| crystal | system | theory | remark | ionisation potential from the bulk valence band maximum averaged over the two faces [eV] |
|---|---|---|---|---|
| freestanding ZrO₂ membrane with (111) faces and 2 cation layers, derived from the monoclinic P21/c polymorph | surface loading of 4 H₂O for every 49 Å² of each face | HSE06 on r²SCAN+rVV10 geometries | this method missed its lab check; sensitive to the arrangement of H; the k-mesh can miss a band edge | 7.17 |
| a free-standing (-111) film of 3 cation layers cut from monoclinic (P21/c) Hf0.5Zr0.5O2 | Hf and Zr in alternate planes, with 4 H2O taken up on each face per 44 Å² cell | one-shot HSE06 on r²SCAN+rVV10 orbitals and geometries | this method missed its lab check; some molecules are loosely bound and turn easily; sensitive to the arrangement of H; the k-mesh can miss a band edge | 6.29 |